Computed values

Within DFT (PBE), trigonal Sc$_2$VN$_3$ (P$\bar{3}$m1) (remark: doubtful: it includes the strain energy of another functional's geometry) is found to have a formation energy from the elements of -1.58 eV atom⁻¹.
hexagonal Ge$_3$C (P$\bar{6}$m2) was studied in revPBE (remark: doubtful: it includes the strain energy of another functional's geometry), where its formation energy from the elements equals 0.58 eV atom⁻¹.